{"formula": "the gas-phase dissociative electron attachment e⁻ + AlMe(NCO) → AlMe + NCO⁻", "xc": "ωB97M-V//ωB97X-D3(BJ)", "remark": "not checked against measurements", "thermochemical threshold energy at 0 K [eV]": 0.13}
{"formula": "gas-phase ion-pair formation e⁻ + SiMe(CF3) → Si(CF3)⁺ (rearranged) + CH3⁻ + e⁻", "xc": "PBE0-D3(BJ)//ωB97X-D3(BJ)", "remark": "not checked against measurements", "thermochemical threshold energy at 0 K [eV]": 10.05}
{"formula": "gas-phase ion-pair formation e⁻ + ZnEt(vinyl) → ZnEt⁺ + C2H3⁻ + e⁻", "xc": "CCSD(T)//ωB97X-D3(BJ)", "remark": "not checked against measurements", "thermochemical threshold energy at 0 K [eV]": 9.81}
{"formula": "gas-phase dissociative electron attachment e⁻ + RuCp(dmpd) → Ru(dmpd) + Cp⁻", "case": "dmpd: 2,4-dimethylpentadienyl", "xc": "PBE0-D3(BJ)//ωB97X-D3(BJ)", "remark": "not checked against measurements", "thermochemical threshold energy at 0 K [eV]": 3.52}
{"formula": "gas-phase DEA reaction CH2FCl + e⁻ → CH2Cl⁻ + F", "xc": "CCSD(T)//ωB97X-D3(BJ)", "remark": "not checked against measurements", "thermochemical threshold energy at 0 K [eV]": 4.00}
{"formula": "gas-phase DEA reaction ReO2Cl + e⁻ → ReOCl + O⁻", "xc": "ωB97M-V//ωB97X-D3(BJ)", "remark": "not checked against measurements", "thermochemical threshold energy at 0 K [eV]": 5.12}
{"formula": "gas-phase electron-impact dissociative ionization RuCl(OH) + e⁻ → Cl⁺ + Ru(OH) + 2e⁻", "xc": "PBE0-D3(BJ)//ωB97X-D3(BJ)", "remark": "not checked against measurements", "thermochemical threshold energy at 0 K [eV]": 17.22}
{"formula": "gas-phase dissociative electron attachment e⁻ + GaMe3(OH2) → GaMe3⁻ + H2O", "xc": "CCSD(T)//ωB97X-D3(BJ)", "remark": "not checked against measurements", "thermochemical threshold energy at 0 K [eV]": 0.50}
{"formula": "gas-phase dissociative electron attachment e⁻ + SiMe(NHMe) → SiMe⁻ + NHMe", "xc": "ωB97M-V//ωB97X-D3(BJ)", "remark": "not checked against measurements", "thermochemical threshold energy at 0 K [eV]": 3.64}
{"formula": "gas-phase reaction e + Ti(SH)3 → SH⁺ + Ti(SH)2 + 2e", "xc": "CCSD(T)//ωB97X-D3(BJ)", "remark": "not checked against measurements", "thermochemical threshold energy at 0 K [eV]": 13.85}
{"formula": "gas-phase electron-impact dissociative ionization e + GaClI2 → GaClI⁺ + I + 2e", "xc": "ωB97M-V//ωB97X-D3(BJ)", "remark": "not checked against measurements", "thermochemical threshold energy at 0 K [eV]": 10.47}
{"formula": "the gas-phase dissociative electron attachment e⁻ + GeMe2I2 → GeMeI2 + CH3⁻", "xc": "CCSD(T)//ωB97X-D3(BJ)", "remark": "not checked against measurements", "thermochemical threshold energy at 0 K [eV]": 3.18}
{"formula": "gas-phase dissociative electron attachment e⁻ + Mo(NtBu)(NMe2)2 → Mo(NMe2)2⁻ + NtBu", "xc": "r²SCAN-D4//ωB97X-D3(BJ)", "remark": "not checked against measurements; the double hybrid and the other functionals disagree; a ground state's spin is unsure", "thermochemical threshold energy at 0 K [eV]": 4.18}
{"formula": "electron-capture-induced dissociation of vapor-phase P(CF3) into CF3 and P⁻", "xc": "r²SCAN-D4//ωB97X-D3(BJ)", "remark": "not checked against measurements", "thermochemical threshold energy at 0 K [eV]": 1.79}
{"formula": "gas-phase dissociative attachment (e + FeI2(CO)4 → CO + FeI2(CO)3⁻)", "xc": "ωB97M-V//ωB97X-D3(BJ)", "remark": "not checked against measurements", "thermochemical threshold energy at 0 K [eV]": -2.11}
{"formula": "gas-phase ion-pair production with cation rearrangement (e⁻ + SiH3OO → SiH3O⁺ + O⁻ + e⁻)", "case": "parent molecule: silylperoxyl radical", "xc": "r²SCAN-D4//ωB97X-D3(BJ)", "remark": "not checked against measurements", "thermochemical threshold energy at 0 K [eV]": 7.61}
{"formula": "gas-phase electron-impact dissociative ionization CoCl2(C2H4) + e⁻ → Cl⁺ + CoCl(C2H4) + 2e⁻", "xc": "B2GP-PLYP-D3(BJ)//ωB97X-D3(BJ)", "remark": "not checked against measurements; spin-contaminated", "thermochemical threshold energy at 0 K [eV]": 15.88}
{"formula": "the gas-phase ion-pair formation e⁻ + AlCl2(hfac) → AlCl2⁺ + hfac⁻ + e⁻", "case": "hfac: hexafluoroacetylacetonato", "xc": "PBE0-D3(BJ)//ωB97X-D3(BJ)", "remark": "not checked against measurements", "thermochemical threshold energy at 0 K [eV]": 9.71}
{"formula": "gas-phase DEA reaction BH3(PH3) + e⁻ → BH2(PH3) + H⁻", "xc": "r²SCAN-D4//ωB97X-D3(BJ)", "remark": "not checked against measurements", "thermochemical threshold energy at 0 K [eV]": 3.02}
{"formula": "gas-phase electron-impact dissociative ionization e + ReF6 → ReF5⁺ + F + 2e", "xc": "ωB97M-V//ωB97X-D3(BJ)", "remark": "not checked against measurements", "thermochemical threshold energy at 0 K [eV]": 14.27}
{"formula": "F⁻ formation from gaseous InHFCl by electron-induced ion-pair dissociation, leaving InHCl⁺", "xc": "B2GP-PLYP-D3(BJ)//ωB97X-D3(BJ)", "remark": "not checked against measurements", "thermochemical threshold energy at 0 K [eV]": 8.77}
{"formula": "gas-phase electron-impact dissociative ionization MoO2Cl(NH2) + e⁻ → Cl⁺ + MoO2(NH2) + 2e⁻", "xc": "r²SCAN-D4//ωB97X-D3(BJ)", "remark": "not checked against measurements", "thermochemical threshold energy at 0 K [eV]": 17.46}
{"formula": "gas-phase ion-pair formation e⁻ + Ir(C4H6) → Ir⁻ + 1,3-C4H6⁺ + e⁻", "case": "ligand: butadiene", "xc": "r²SCAN-D4//ωB97X-D3(BJ)", "remark": "not checked against measurements", "thermochemical threshold energy at 0 K [eV]": 9.55}
{"formula": "gas-phase dissociative electron attachment e⁻ + Mo(NtBu)Br2 → Mo(NtBu)Br + Br⁻", "xc": "ωB97M-V//ωB97X-D3(BJ)", "remark": "not checked against measurements", "thermochemical threshold energy at 0 K [eV]": 0.34}